Calculated properties

Q: What does HSE06 on r2SCAN geometries give for GaN (space group P63mc) doped with 2.7×10²¹ cm⁻³ Si (6.25% of the N sublattice) (periodic neutral impurities, r2SCAN lattice of the undoped host, spin-orbit coupling neglected) (remark: not checked against measurements; the valence band edge is ill-defined)?
A: The calculated mean energy of the second-lowest majority-spin impurity band in the gap (above the valence band edge) is 0.82 eV, the calculated bottom of the second-lowest majority-spin impurity band in the gap (above the valence band edge) is 0.54 eV, the calculated top of the second-lowest majority-spin impurity band in the gap (above the valence band edge) is 1.88 eV, the filling of the second-lowest majority-spin impurity band in the gap is 94 %, the share on Si of the second-lowest majority-spin impurity band in the gap is 25 % and the projection of the second-lowest majority-spin in-gap impurity band onto the atoms adjacent to Si is 29 %.

Q: What does r2SCAN molecular dynamics give for the recoil ejection of N from the surface of β-Si3N4(0001) with 6.0 F and 6.0 NH per nm² (N recoil perpendicular to and away from the surface, site 1.13 Å below the outermost atom, 3 N–Si surface bonds, cell area 1.50 nm², 0 K) (remark: not checked against measurements; from the kinematics of one elastic head-on hit from behind, so not a sputtering threshold)?
A: The min. He ion impact energy for threshold recoil is 19.8 eV, the min. Ne ion impact energy for threshold recoil is 14.1 eV, the min. Ar ion impact energy for threshold recoil is 17.8 eV, the min. Kr ion impact energy for threshold recoil is 27.9 eV, the min. Xe ion impact energy for threshold recoil is 39.3 eV and the electron beam energy at the knock-on threshold is 81.0 keV.

Task: estimate the rev-vdW-DF2 result for the decomposition of adsorbed SiI3OC(CH3)(CHC(CH3)(O)) to adsorbed SiI2OC(CH3)(CHC(CH3)(O)) and an adsorbed iodine atom on the silicon-terminated (011) surface of PtSi (indexed with b < a < c) (remark: this method missed its lab check; the barrier may be too low, as DFT didn't follow the whole path).
Answer: ETS − E(gas-phase reactant) -2.68 eV

Task: estimate the HSE06 ΔSCF on r2SCAN geometries result for an O atom (neighbours Ga at 1.85 Å (which has 4 O), In at 2.08 Å (5 O), In at 2.19 Å (4 O); 3.57 Å from the defect) at an O vacancy (charge 0; the missing O was bonded to 1 In, 1 Ga and 2 Zn; nearest metals Zn at 1.6 Å, In at 1.9 Å, Zn at 2.3 Å, Ga at 2.5 Å and Zn at 3.2 Å) in amorphous multicomponent oxide with In, Ga and Zn cations in a mole ratio of 1:1:2 (remark: not checked against measurements; a learned potential made the glass; it may ionize in a larger cell; includes a lasting rearrangement of the glass).
Answer: O 1s core-level shift (CLS) from the mean O binding energy in the pristine film -0.25 eV

Task: estimate the r2SCAN meta-GGA result for a Zn atom (bonded to 4 O; 3.67 Å from the defect) at an O vacancy (charge 0; the missing O was bonded to 2 Ga and 1 Zn; nearest metals Ga at 1.5 Å, Ga at 1.6 Å, Zn at 2.1 Å, Zn at 3.4 Å and Ga at 3.5 Å) in amorphous In-Ga-Zn oxide (In:Ga:Zn = 1:2:1) (remark: such values missed their lab check; a learned potential made the glass; the sign means little, as η is near 1).
Answer: QCC C_Q for Zn-67 -24.8 MHz and asymmetry ηQ of the quadrupole coupling tensor 0.94

Task: estimate the r2SCAN + transition-state theory with a kT/h prefactor result for Si dangling bond with two Si and one O back bonds near the interface of Si(001) with a HfO2/SiO2 stack (0.6 Å into the Si from interface 1, the upper (001) face of Si against SiO2, total charge 0, reaction: Si• + H2S → Si-SH + H) (remark: one path at one site in one model; the released atom ends up bonded, not free; more than one step, with one saddle converged; not checked against measurements).
Answer: order of magnitude, log10(k/s⁻¹), of the forward rate with zero-point vibrational energy correction at 125 °C 9.0, order of magnitude, log10(k/s⁻¹), of the forward rate with zero-point vibrational energy correction at 400 °C 10.8, zero-point-corrected log10 of the reverse reaction rate in s⁻¹ at 125 °C -4.1 and zero-point-corrected log10 of the reverse reaction rate in s⁻¹ at 400 °C 3.1

Q: What does PBEsol + Landauer transport give for Ti at the Σ3 (110) twist grain boundary in bcc Mo (substituting for Mo, 2.37 solute atoms per nm²) (remark: the same calculation in r2SCAN missed its lab check on pure metals' clean boundaries; the solute hardly binds there; the solute's site lies off the boundary plane; may not be converged)?
A: The RA_doped − RA_clean is 0.080 fΩ m², the RA is 0.821 fΩ m², the mean electron reflection probability is 49.6 % and the area-normalised Landauer conductance, G/A is 0.6040 ×10¹⁵ S/m².

Task: estimate the HSE06 ΔSCF on r2SCAN+rVV10 geometries result for a Cl atom (in Cl3Zr; bonded to Zr; accepting an H bond from O; one of 3 alike) of the adsorbed product of the step O-SiMe3* + ZrCl4 → O-ZrCl3* + SiMe3Cl (earlier: SiMe3(NMe2) binds at O-H and loses NMe2 as HNMe2) on α-cristobalite SiO2(101) with 4.9 single silanols per nm² (coverage 0.61 per nm²) (remark: its lab check passed, but had no case like this; the product may have lower forms).
Answer: Cl 2p3/2 BE (vs. E_vac of the adsorbate-free surface, one-point calibration to experiment) 204.78 eV

Task: estimate the r2SCAN-D4//ωB97X-D3(BJ) result for the product complex of the gas-phase reaction Zr(N(CH3)2)4 + SiH(NH2)3 → ZrH(N(CH3)2)3 + Si(NH2)3(N(CH3)2) (singlet; second reactant: a molecular model of a hydride on nitride; surface modeled: silicon nitride) (remark: not checked against measurements).
Answer: relative enthalpy ΔH at 298 K (isolated reactants taken as zero) -43.5 kJ mol⁻¹

Task: estimate the ωB97X-D3(BJ) result for the insertion channel of the gas-phase SiF2 + Ga(CH3)3 reaction leading to Ga(SiF2CH3)(CH3)2.
Answer: bond length r(Ga–C) (reactant 1, reacting bond) 1.97 Å, first-reactant Mayer bond order for the Ga–C bond that undergoes reaction 1.03 and first reactant's Hirshfeld charge on gallium 0.52 e

Task: estimate the ωB97X-D3(BJ) result for the silylation channel of the gas-phase ZrCl4 + Si2H6 reaction leading to Zr(SiH3)Cl3 + SiH3Cl.
Answer: d(Zr–Si) of the new bond in the first product 2.69 Å, Mayer bond order of the new Zr-Si bond in the first product 0.97, Hirshfeld atomic charge of zirconium in product 1 0.56 e, length of the newly formed Si–Cl bond in the second product 2.05 Å, MBO(Si–Cl) for the new bond in the second product 1.13 and Hirshfeld partial charge q(Si) in the second product 0.34 e

Task: estimate the scalar-relativistic Hartree-Fock result for a neutral Xe atom interacting with a neutral Cs atom in vacuum (lowest state found, E(AB) − E(A) − E(B)) (remark: not checked against measurements).
Answer: interaction energy ΔE_int at 0.8 Å 844.9 eV, interaction energy ΔE_int at 0.9 Å 554.5 eV, interaction energy ΔE_int at 1 Å 372.0 eV, interaction energy ΔE_int at 1.1 Å 258.6 eV, interaction energy ΔE_int at 1.2 Å 185.2 eV and interaction energy ΔE_int at 1.3 Å 135.3 eV

Task: estimate the PBEsol on r2SCAN geometries result for a Li substitutional in iridium (#225) (remark: not checked against measurements).
Answer: heat of solution of Li from bulk lithium -0.31 eV

Task: estimate the DD-PBE0 on HSE06 geometries result for Al substituting for Hf in hafnium dioxide (#29) (charge +1, spin 1, about C1 symmetry, nucleus: O with 1 Al at 2.02 Å and 2 Hf at 2.16 to 2.31 Å, with the most spin, mean of 2 alike) (remark: a lower, rearranged state exists; the electron may be partly the host's own).
Answer: isotropic part of the ¹⁷O hyperfine tensor -22.9 MHz, ¹⁷O axial hyperfine parameter b with A∥ = a + 2b -60.0 MHz, ¹⁷O quadrupolar coupling constant CQ -13.0 MHz and Voronoi atomic spin population ρ 0.795 electrons

Task: estimate the PBEsol (partly with r2SCAN force constants) + T-matrix and Boltzmann transport result for a F substitutional in diamond cubic elemental silicon (#227) (charge-neutral, 1 unpaired spin, F relaxed off-center to an interstitial-like position next to a vacancy, 1 × 10²⁰ defects per cm³) (remark: the same calculation in r2SCAN missed its lab check; leaves out scattering by the defect's spin or reorientation; rough, as its spin state depends on the k-points; rough, as an atom is too loosely held to be harmonic).
Answer: reduction in lattice thermal conductivity at 300 K 72 % and added lattice thermal resistivity Δ(1/κL) at 300 K 20 m K/kW

Task: estimate the transition-state theory on r2SCAN+rVV10 result for the reaction Ti(NMe2)4 → C8H23N4Ti* + H* (by C-H scission; Ti(NMe2)4 = tetrakis(dimethylamido)titanium) at a full inhibitor layer of acetic acid (bound by AcOH → C2H3O2* + ½ H2; 7.6 per nm²) on clean Ru(0001) surface (1.57 nm² periodic slab, gas held at 10 Pa) (remark: not checked against measurements; from a constrained structure, not a true saddle; the inhibitors move aside, over an unknown barrier; with estimated vibrations).
Answer: activation energy for reaction out of the adsorbed state from the Arrhenius equation at 250 °C 3.70 eV, log₁₀ of the Arrhenius prefactor for the surface reaction starting from the adsorbed state, in s⁻¹, at 250 °C 8.1, log10 k_fwd (k_fwd in s⁻¹, adsorbed reactant) at 250 °C -27.6 and log10 of the fraction of impinging molecules that react at 250 °C -42.2

Q: What does r2SCAN ΔSCF give for an O atom (neighbours Ga at 1.83 Å (which has 4 O), Ga at 1.92 Å (4 O), In at 2.28 Å (4 O); 2.8 Å from the defect) at an O vacancy (charge 0; the missing O was bonded to 2 In and 2 Ga; nearest metals In at 1.6 Å, Ga at 2.0 Å, Ga at 2.4 Å, In at 2.6 Å and Zn at 2.9 Å) in InGaZnO4 (amorphous) (remark: not checked against measurements; a learned potential made the glass)?
A: The O 1s core-level shift (CLS) from the mean O binding energy in the pristine film is -0.72 eV.

Q: What does transition-state theory on optB88-vdW//r2SCAN+rVV10 give for bis(ethylbenzene)molybdenum adsorbed on a full inhibitor layer of pyridine (bound by pyridine → C5H4N* + ½ H2; 4.5 per nm²) on pristine TiN(100) (simulation cell cross-section 1.78 nm²) (remark: not checked against measurements; a structure isn't fully relaxed; its electronic state is in doubt; with estimated vibrations)?
A: The kB T² d ln k_des/dT for molecular desorption at 250 °C is 0.76 eV, the base-10 logarithm of the rate constant for desorption of the intact molecule in s⁻¹ at 150 °C is 9.3, the base-10 logarithm of the rate constant for desorption of the intact molecule in s⁻¹ at 250 °C is 11.1 and the base-10 logarithm of the rate constant for desorption of the intact molecule in s⁻¹ at 350 °C is 12.3.

Task: estimate the optB88-vdW//rev-vdW-DF2 result for the reaction Rh(Me-amd)(CO)* → Rh(CO)* + Me-amd* on Si-terminated MnP-type RhSi(011) (axes b < a < c) (Me-amd: N,N'-dimethylacetamidinate) (remark: this method puts whole depositions too far uphill).
Answer: reaction energy with each species adsorbed separately -0.02 eV

Q: What does r2SCAN ΔSCF on r2SCAN+rVV10 geometries give for a surface O atom (bonded to H and 2 Al, and to Hf of the adsorbate; donating an H bond to O; level with the adsorbate-free surface's top heavy atom) beside the adsorbed product of the step O-H* + O-HfCl3* → (O)2HfCl2* + HCl (earlier: HfCl4 binds at O-H and loses Cl as HCl) on hydroxylated α-Al2O3(0001) (15.3 bridging OH/nm²) (adsorbate coverage of 0.73 per nm²) (remark: its lab check passed, but had no case like this; the product may have lower forms)?
A: The O 1s BE (vs. E_vac of the adsorbate-free surface, one-point calibration to experiment) is 535.68 eV, the O 1s chemical shift referenced to the substrate's own O 1s line is 1.44 eV, the initial-state component of the O 1s binding energy shift with respect to the substrate line is 0.75 eV and the core-hole screening contribution to the O 1s BE shift relative to the substrate signal is 0.69 eV.

Task: estimate the r2SCAN+rVV10 result for TiCl4 adsorbed on Cl-terminated Ge(111), with one Cl on each top Ge atom (intact molecule, surface coverage 0.80 nm^-2).
Answer: q_ads (Bader, net) 0.01 e and vacuum level shift ΔE_vac due to adsorption 0.01 eV

Task: estimate the r2SCAN meta-GGA result for an O atom (bonded to 1 In and 2 Ga; to 1 In and 3 Ga without the defect; 3.30 Å from the defect) at interstitial H (charge +1; as a hydroxyl; nearest metals Ga at 2.5 Å, Ga at 2.5 Å, Ga at 2.7 Å, Ga at 2.7 Å and Ga at 2.8 Å) in amorphous multicomponent oxide with In, Ga and Zn cations in a mole ratio of 1:4:1 (remark: such values missed their lab check; a learned potential made the glass).
Answer: ¹⁷O NMR quadrupolar coupling parameter C_Q 3.72 MHz and asymmetry ηQ of the quadrupole coupling tensor 0.70

Q: What does PBE0-D3(BJ)//ωB97X-D3(BJ) give for the gas-phase dissociation C2H5 → CH3CH + H (parent molecule: ethyl radical) (remark: not checked against measurements; a ground state's spin is unsure)?
A: The energy required to break the bond at T = 0 K is 4.48 eV.

Q: What does detailed balance with unit sticking on optB88-vdW//rev-vdW-DF2 give for CH3NH2 adsorbed on the Mo/N-terminated (001) surface of β-Mo2N (remark: the same calculation in rev-vdW-DF2 missed its lab check on binding energies)?
A: The desorption rate constant at 200 °C, log10(k/s⁻¹) is 1.6, the desorption rate constant at 300 °C, log10(k/s⁻¹) is 4.2 and the desorption rate constant at 400 °C, log10(k/s⁻¹) is 6.0.